Calculated properties

rutile GeO₂ (P4₂/mnm), Ge-site Cr (CrGe), overall spin moment 2 μB when the defect charge is 0, 3 μB when it is -1; HSE06; transition level above valence band (0/-1): 1.54 eV; transition level below conduction band (0/-1): 2.23 eV
isolated Nb adatom on Pd(100); transition-state theory on RPBE with PBEsol's prefactor (remark: the same calculation in r2SCAN+rVV10 missed its lab check on barriers; the adatom is metastable, as it's lower once it enters or rearranges the surface; the program warned about an electronic state; the slab's magnetism may be an artefact; the prefactor is assumed, and may be tenfold off; only a scale, as the barrier is under 3 kT); rate per path of exchange with a surface atom (400 °C): 2.4e+11 s⁻¹
monoclinic HfO₂ (P2₁/c), vacancy-Al pair (VO–AlHf), O site, CN = 4 (Hf), d_avg = 2.20 Å, M = 0 μB (q = -1), 1 μB (q = -2); DD-r2SCAN (remark: the pair isn't bound at some charges; the host also self-traps holes; such values missed their lab check); emission width at 0 K (hole capture at charge -2): 0.50 eV
Nb (Im3̄m), Ag substituting for Nb at the (112) coherent twin boundary, translated along the interface relative to the ideal geometry; PBEsol on r2SCAN geometries (remark: not checked against measurements; the reference site may not be converged); segregation energy (on the site nearest the fault plane, negative if bound): -0.060 eV
aqueous cleavage of the Si-Ge bond of SiH2-Ge on an edge of a ten-atom cage cut from silicon and capped with H, as on a (100) face, with Si elsewhere (a cluster model of SiGe) by F⁻, microsolvated by 3 extra waters, 1 mol/L etchant, associative route; ωB97M-V/C-PCM//B3LYP-D4 (remark: this method missed its lab check; the change with temperature is unreliable; ωB97M-V's barriers for Ge and SiGe are far above those from measured etch rates); log10 of the Eyring rate per bond in s⁻¹ (80 °C, 1 mol/L of etchant): -0.3
SiMe4 adsorbed on 4H-SiC(0001), with one H on each top Si atom, adsorbed as the whole molecule, 1.02 per square nanometre; HSE06-D3//r2SCAN+rVV10 (remark: not checked against measurements); adsorption energy (negative if bound): -0.39 eV
monoclinic O₂Zr (P2₁/c), Zr-site Co (CoZr), charge +1, spin 2, about C1 symmetry, nucleus: Zr with 7 O at 2.04 to 2.28 Å, 3.15 Å from the atom with the most spin; HSE06 (remark: a lower, rearranged state exists; the ground state is unsure); net spin on the atom (in its Voronoi cell): 0.000 electrons; net s spin on the atom (in its PAW sphere): 0.001 electrons; net d spin on the atom (in its PAW sphere): -0.001 electrons
the reaction RuF5* → RuF4* + F* on Al-terminated RuAl(100) precovered with 14.9 Al per nm², 1.07 nm² cell; optB88-vdW//rev-vdW-DF2 (remark: the same calculation in rev-vdW-DF2 missed its lab check on clean surfaces' barriers; the surface itself rearranges; it may split as it lands; the layer is metastable; further bonds break past the saddle); activation barrier from the adsorbed reactant: 0.00 eV